SrMgNiF6 in P-31c by r2SCAN+U → magnetization 0.19 T
VFe2Ni6 in C2/m by r2SCAN meta-GGA → magnetization 0.92 T, spin polarization at EF -36 %
Ba2FeIr3O12 in R-3m by r2SCAN meta-GGA → magnetization 0.049 T, spin polarization at EF -80 %
V3Mn2Rh in P4/mmm by r2SCAN meta-GGA → magnetization 0.10 T, spin polarization at EF 8 %